According to LDA on r²SCAN+rVV10 geometries, the 180-degree domain wall lying in (100) in ferroelectric Pca21 HfO2 (tetragonal pattern retained, half-cell shift of the polar layers, ε_a = 0% and ε_b = +1.5% normal to the polar axis) (remark: not checked against measurements) has a wall energy of 487.6 mJ/m² and a barrier for the whole wall to move one step (with oxygen staying in its cation tetrahedron) of 21.6 mJ/m².